DFT results

Formula, Symmetry, Case, Method, Remark, Result
Mn2SbBi, R-3m, -, DFT (LDA), -, density of states N(E) averaged over approximately EF ± 0.2 eV 0.602 states/eV per atom; mean Fermi speed 5.257 10⁵ m/s; spin polarisation in the vicinity of the Fermi level -9.26 %; max. atomic spin moment ms 3.787 μB
Ni3Au2Ga, Cmmm, -, DFT (LDA), -, density of states N(E) averaged over approximately EF ± 0.2 eV 0.567 states/eV per atom
ScPt2Cd, P4/mmm, same cell size and shape as ScPt2Zn, PBEsol+SOC, -, density of states N(E) averaged over approximately EF ± 0.2 eV 0.249 states/eV per atom; mean Fermi speed 7.657 10⁵ m/s
Lu3Ru2Zn4, C2/m, -, optB88-vdW, -, density of states N(E) averaged over approximately EF ± 0.2 eV 0.513 states/eV per atom
Rh3IrAl4, P4/mmm, under 10 GPa pressure, LAK, -, density of states N(E) averaged over approximately EF ± 0.2 eV 0.228 states/eV per atom
MoS2, P63mc, same cell size and shape as VS2, DFT (LDA), -, density of states N(E) averaged over approximately EF ± 0.2 eV 0.385 states/eV per atom
Y2Zn2Cu, C2/m, -, DFT-r2SCAN, -, density of states N(E) averaged over approximately EF ± 0.2 eV 0.669 states/eV per atom; Voigt–Reuss–Hill shear modulus 27.12 GPa; E_VRH 72.27 GPa; νH 0.332; longitudinal wave velocity of the polycrystalline aggregate 4.236 km/s; transverse elastic wave velocity in the polycrystal 2.123 km/s
Ir2NiSn, P4/mmm, -, DFT-HSE06, -, density of states N(E) averaged over approximately EF ± 0.2 eV 0.512 states/eV per atom; mean Fermi speed 4.022 10⁵ m/s
Sr2MoRhO6, R-3, -, mBEEF, -, density of states N(E) averaged over approximately EF ± 0.2 eV 0.398 states/eV per atom
RbLiCoSe2, I-4m2, -, DFT-PBEsol, not the ground state, density of states N(E) averaged over approximately EF ± 0.2 eV 0.595 states/eV per atom; spin polarisation in the vicinity of the Fermi level -40.41 %; max. atomic spin moment ms 2.040 μB
Ca2Rh3Pt, R-3m, -, DFT-HSE06, -, density of states N(E) averaged over approximately EF ± 0.2 eV 0.377 states/eV per atom
Sc4Si2N, I4/mmm, on the lattice of Sc4Ge2N, DFT-r2SCAN, -, density of states N(E) averaged over approximately EF ± 0.2 eV 0.847 states/eV per atom
HoNi3B2, P6/mmm, -, MGGAC, not the ground state; doubtful, density of states N(E) averaged over approximately EF ± 0.2 eV 1.278 states/eV per atom
K2NbCl2Br4, C2/m, under 1 GPa pressure, MS-B86bl, -, density of states N(E) averaged over approximately EF ± 0.2 eV 0.977 states/eV per atom
O, I4/mmm, under 2 GPa pressure, rev-vdW-DF2, -, density of states N(E) averaged over approximately EF ± 0.2 eV 0.390 states/eV per atom; mean Fermi speed 5.547 10⁵ m/s
Cu3AsS4, Pm, -, r2SCAN-L, -, density of states N(E) averaged over approximately EF ± 0.2 eV 0.449 states/eV per atom